Computed values

PBEsol run on Ge(100)-(2×1):Cl with one Cl bonded to each Ge of every dimer, band of the Ge-Cl stretch of Cl bonded to Ge (8 modes per cell), 1.3 nm² surface cell finished: mean length of the stretching bonds = 2.153 Å